First-principles data

scission of surface-bound Ru(PF$_{2}$)(PF$_{3}$)$_{2}$ into surface-bound Ru(PF$_{3}$)$_{2}$ and PF$_{2}$ on Ru(0001) / harmonic transition-state theory on RPBE//rev-vdW-DF2 / log10 of the forward rate constant in s⁻¹ (200 °C): 3.9 / log10 of the forward rate constant in s⁻¹ (300 °C): 5.4 / log10 of the forward rate constant in s⁻¹ (400 °C): 6.4 / log10 of the backward rate constant in s⁻¹ (300 °C, per site at unit coverages): 9.0
reaction Mo(CH2CHCH2)Cp(CO)2* → Mo(CH2CCH2)Cp(CO)2* + H* on Mo(321) / harmonic transition-state theory on optB88-vdW//rev-vdW-DF2 (remark: the same calculation in rev-vdW-DF2 missed its lab check on barriers; the barrier may be too low, as DFT didn't follow the whole path; the barrier may be far too high, as the path may not begin at the reactant's lowest pose) / log10 of the forward rate constant in s⁻¹ (200 °C): 7.2 / log10 of the forward rate constant in s⁻¹ (300 °C): 8.2 / log10 of the forward rate constant in s⁻¹ (400 °C): 9.0 / log10 of the backward rate constant in s⁻¹ (300 °C, per site at unit coverages): 2.7 / log10 of the reaction probability per collision from the gas (300 °C): 0.0